formula, system, functional, remark, result
amorphous SiO2 with 4.1×10¹⁴ OH/cm², "bis(tert-butylimido)bis(dimethylamido)molybdenum adsorbed on a full inhibitor layer of trimethoxy(propyl)silane (bound by Si(nPr)(OMe)3 + H* → SiC5H13O2* + CH4O; 2.8 per nm²), less one molecule per cell,, 1.45 nm² cell", transition-state theory on optB88-vdW//r2SCAN+rVV10, not checked against measurements; one patch of a glass that a learned potential made; the slab has a lower form; with estimated vibrations, Arrhenius E_des for intact molecular desorption at 250 °C 1.25 eV; log10 of the molecular desorption rate constant in s⁻¹ at 150 °C 4.8; log10 of the molecular desorption rate constant in s⁻¹ at 250 °C 7.7; log10 of the molecular desorption rate constant in s⁻¹ at 350 °C 9.6
clean molybdenum (110) surface, "triethylaluminium adsorbed on a full inhibitor layer of aniline (bound by aniline → C6H6N* + ½ H2; 2.6 per nm²), 1.54 nm² cell", transition-state theory on r2SCAN+rVV10, not checked against measurements; with estimated vibrations, "Arrhenius E_des for intact molecular desorption at 250 °C 1.19 eV; log10 of the pre-exponential for desorption of the adsorbed molecule without reaction, in s⁻¹, at 250 °C 19.9; log10 of the molecular desorption rate constant in s⁻¹ at 150 °C 5.7; log10 of the molecular desorption rate constant in s⁻¹ at 250 °C 8.4; log10 of the molecular desorption rate constant in s⁻¹ at 350 °C 10.3"
clean tungsten (110) surface, "trimethylaluminium adsorbed on a full inhibitor layer of aniline (bound by aniline → C6H6N* + ½ H2; 2.0 per nm²), less one molecule per cell,, 1.48 nm² cell", transition-state theory on rev-vdW-DF2//r2SCAN+rVV10, not checked against measurements; with estimated vibrations, Arrhenius E_des for intact molecular desorption at 250 °C 1.89 eV; log10 of the molecular desorption rate constant in s⁻¹ at 150 °C -3.2; log10 of the molecular desorption rate constant in s⁻¹ at 250 °C 1.1; log10 of the molecular desorption rate constant in s⁻¹ at 350 °C 4.0
clean ruthenium (0001) surface, "(cyclopentadienyl)tris(dimethylamido)hafnium adsorbed on a full inhibitor layer of 1,3-dimethylimidazol-2-ylidene (bound by IMe → C5H7N2* + ½ H2; 3.8 per nm²), less one molecule per cell,, 1.57 nm² cell", transition-state theory on r2SCAN+rVV10, not checked against measurements; with estimated vibrations, "Arrhenius E_des for intact molecular desorption at 250 °C 1.04 eV; log10 of the pre-exponential for desorption of the adsorbed molecule without reaction, in s⁻¹, at 250 °C 19.1; log10 of the molecular desorption rate constant in s⁻¹ at 150 °C 6.7; log10 of the molecular desorption rate constant in s⁻¹ at 250 °C 9.1; log10 of the molecular desorption rate constant in s⁻¹ at 350 °C 10.7"
amorphous TiO2 with 4.1 OH per nm², "tetrakis(dimethylamido)hafnium adsorbed on a full inhibitor layer of (dimethylamino)trimethylsilane (bound by SiMe3(NMe2) + H* → SiC3H9* + C2H7N; 3.4 per nm²), less one molecule per cell,, 1.46 nm² cell", transition-state theory on optB88-vdW//r2SCAN+rVV10, not checked against measurements; one patch of a glass that a learned potential made; with estimated vibrations, Arrhenius E_des for intact molecular desorption at 250 °C 1.05 eV; log10 of the molecular desorption rate constant in s⁻¹ at 150 °C 6.6; log10 of the molecular desorption rate constant in s⁻¹ at 250 °C 9.0; log10 of the molecular desorption rate constant in s⁻¹ at 350 °C 10.6
"hydroxylated monoclinic ZrO2(-111), with 4.5 bridging OH per nm²", "MoO2Cl2 adsorbed on a full inhibitor layer of acetylacetone (enol) (bound by Hacac + OH* → C5H7O2* + H2O; 3.0 per nm²), 1.33 nm² cell", transition-state theory on HSE06-D3(BJ)//r2SCAN+rVV10, not checked against measurements; with estimated vibrations, Arrhenius E_des for intact molecular desorption at 400 °C 0.82 eV; log10 of the molecular desorption rate constant in s⁻¹ at 250 °C 10.7; log10 of the molecular desorption rate constant in s⁻¹ at 400 °C 12.5
amorphous HfO2 with 6.7 OH per nm², "(2,4-dimethylpentadienyl)(ethylcyclopentadienyl)ruthenium adsorbed, 1.19 nm² cell", transition-state theory on r2SCAN+rVV10, not checked against measurements; one patch of a glass that a learned potential made, "Arrhenius E_des for intact molecular desorption at 250 °C 1.30 eV; log10 of the pre-exponential for desorption of the adsorbed molecule without reaction, in s⁻¹, at 250 °C 18.0; log10 of the molecular desorption rate constant in s⁻¹ at 150 °C 2.5; log10 of the molecular desorption rate constant in s⁻¹ at 250 °C 5.5; log10 of the molecular desorption rate constant in s⁻¹ at 350 °C 7.5; log10 of the molecular desorption rate constant in s⁻¹ at 450 °C 8.9"
clean copper (111) surface, "thiophene adsorbed, 0.88 nm² cell", transition-state theory on rev-vdW-DF2//r2SCAN+rVV10, this method missed its lab check on desorption, Arrhenius E_des for intact molecular desorption at 250 °C 0.49 eV; log10 of the molecular desorption rate constant in s⁻¹ at 150 °C 10.0; log10 of the molecular desorption rate constant in s⁻¹ at 250 °C 11.1; log10 of the molecular desorption rate constant in s⁻¹ at 350 °C 11.9; log10 of the molecular desorption rate constant in s⁻¹ at 450 °C 12.4
"NH2/NH-terminated amorphous Si3N4 (4.3 NH2/nm², 4.3 NH/nm²)", "methanesulfonic acid adsorbed, 1.16 nm² cell", transition-state theory on rev-vdW-DF2//r2SCAN+rVV10, not checked against measurements; one patch of a glass that a learned potential made; the slab has a lower form, Arrhenius E_des for intact molecular desorption at 250 °C 0.95 eV; log10 of the molecular desorption rate constant in s⁻¹ at 150 °C 6.1; log10 of the molecular desorption rate constant in s⁻¹ at 250 °C 8.3; log10 of the molecular desorption rate constant in s⁻¹ at 350 °C 9.8; log10 of the molecular desorption rate constant in s⁻¹ at 450 °C 10.8
amorphous Al2O3 with 7.2×10¹⁴ OH/cm², "MoO2Cl2 adsorbed on a full inhibitor layer of phenol (bound by phenol + OH* → C6H5O* + H2O; 3.6 per nm²), 1.11 nm² cell", transition-state theory on r2SCAN+rVV10, not checked against measurements; one patch of a glass that a learned potential made; the slab has a lower form; with estimated vibrations, "Arrhenius E_des for intact molecular desorption at 400 °C 0.44 eV; log10 of the pre-exponential for desorption of the adsorbed molecule without reaction, in s⁻¹, at 400 °C 16.4; log10 of the molecular desorption rate constant in s⁻¹ at 250 °C 12.1; log10 of the molecular desorption rate constant in s⁻¹ at 400 °C 13.1"
amorphous Ta2O5 with 4.7×10¹⁴ OH/cm², "MoO2Cl2 adsorbed on a full inhibitor layer of acetic acid (bound by AcOH + OH* → C2H3O2* + H2O; 3.9 per nm²), less one molecule per cell,, 1.27 nm² cell", transition-state theory on r2SCAN+rVV10, not checked against measurements; one patch of a glass that a learned potential made; the slab has a lower form; with estimated vibrations, "Arrhenius E_des for intact molecular desorption at 400 °C 1.80 eV; log10 of the pre-exponential for desorption of the adsorbed molecule without reaction, in s⁻¹, at 400 °C 18.8; log10 of the molecular desorption rate constant in s⁻¹ at 250 °C 1.4; log10 of the molecular desorption rate constant in s⁻¹ at 400 °C 5.3; log10 of the molecular desorption rate constant in s⁻¹ at 550 °C 7.8"
OH-covered wurtzite CoO(0001) (5.7 bridging OH/nm²) as a model for the native oxide on Co, "acetylacetone (enol) adsorbed, 1.40 nm² cell", transition-state theory on HSE06-D3(BJ)//r2SCAN+rVV10, not checked against measurements, Arrhenius E_des for intact molecular desorption at 250 °C 0.60 eV; log10 of the molecular desorption rate constant in s⁻¹ at 150 °C 10.4; log10 of the molecular desorption rate constant in s⁻¹ at 250 °C 11.8; log10 of the molecular desorption rate constant in s⁻¹ at 350 °C 12.7